Calculated properties

formula	space group	case	theory	remark	longitudinal wave velocity of the polycrystalline aggregate [km s⁻¹]	v_t (polycrystal) [km s⁻¹]	θ_D from the mean sound velocity [K]	measured
cubic HfRuFeGe	No. 216	-	MACE-MPA-0 (machine-learned potential)	-	5.392	2.823	386.4	-
cubic nickel(II) bromide (NiBr2)	No. 205	-	PET-OMat-S (machine-learned potential)	not the ground state	3.821	2.017	242.6	-
YVNi4	F-43m	-	PET-OMat-S (machine-learned potential)	not the ground state	4.949	2.312	322.9	-
MgCo2Ge	P4/mmm	-	PBEsol	-	6.011	3.292	477.9	-
cubic WPd12	No. 204	-	GFN1-xTB (tight binding)	-	4.151	1.900	251.4	-
cubic Ga4As3Bi	No. 215	-	r2SCAN	-	4.291	2.487	281.5	-
cubic Mn4Rh4Ir3RuSi4	No. 215	-	MACE-MPA-0 (machine-learned potential)	-	5.337	2.385	337.5	-
auricupride (Cu3Au)	-	-	SevenNet-0 (machine-learned potential)	-	4.024	1.811	255.8	Debye temperature = 285 K (calorimetric, ordered)
beta-magnesium silicide	-	-	PET-OMat-S (machine-learned potential)	-	7.869	4.818	569.5	Debye temperature = 398 K
cubic Ga2RuIr	No. 225	-	MACE-MPA-0 (machine-learned potential)	-	5.223	2.671	369.2	-
cubic CoAgAl2	No. 225	-	PET-OMat-S (machine-learned potential)	-	5.267	2.460	342.4	-
Cu7Sb	Fm-3m	-	GFN1-xTB (tight binding)	-	3.907	1.579	219.1	-
rhombohedral Fe6Co	No. 166	-	r2SCAN	-	5.894	3.002	442.9	-
cubic Be4FeSi	No. 216	-	PET-OMat-S (machine-learned potential)	-	9.861	6.433	1034	-
cubic BaAlO3	No. 221	in the BaInO3 lattice	MACE-MPA-0 (machine-learned potential)	-	4.347	2.616	344.1	-
cubic Pt7Ni	No. 225	-	EAM (force field)	-	4.312	1.899	261.9	-
LaN2	Fm-3m	-	PET-OMat-S (machine-learned potential)	doubtful: the cell is unstable against strain in DFT	5.369	2.983	384.1	-
PbO	Fm-3m	-	AM05	-	3.752	1.973	251.5	-
cubic Sc2RuNi	No. 225	-	PET-OMat-S (machine-learned potential)	-	5.473	2.836	373.4	-
Cr3Ni	Pm-3n	-	MEAM (force field)	-	6.855	3.894	561.4	-
MnNi2	Cmcm	-	PBEsol	not the ground state	6.021	3.306	501.9	-
orthorhombic Mn4PtPdNi2	No. 65	at 10 gigapascals	PBEsol	-	6.188	3.420	504.3	-
monoclinic Ga2Al2P3Sb	No. 8	-	r2SCAN	-	6.111	3.546	415.9	-
spinel-type lithium molybdate	-	-	SevenNet-l3i5 (machine-learned potential)	-	5.565	2.911	433.0	-
orthorhombic Mn5Al	No. 65	-	PBEsol	-	6.751	3.615	539.6	-
orthorhombic Pt3Ni3Mg2	No. 47	in the Pt3Ni3Zn2 lattice	r2SCAN	-	5.042	2.624	371.2	-
antiperovskite Sr3SnO	No. 221	-	PBEsol	-	4.486	2.789	307.4	-
Ba3GeO	Pm-3m	-	PBEsol	-	3.792	2.241	237.0	-
monoclinic Ag2Sb2MnSe6	No. 12	in the Ag2Sb2MnS6 lattice	r2SCAN	-	4.367	2.142	259.2	-
hcp aluminum	No. 194	-	WC	-	6.208	2.778	366.3	Al (Fm-3m): longitudinal speed of sound = 6420 m/s (298 K, rolled), transverse speed of sound = 3040 m/s (298 K, rolled), Debye temperature = 385 K (calorimetric, Debye fit near T = 0.3 theta)
orthorhombic Fe5Co6Ga	No. 65	-	r2SCAN	-	6.526	3.742	548.6	-
AuMnS2	P2/c	-	PBEsol	-	4.516	2.246	295.7	-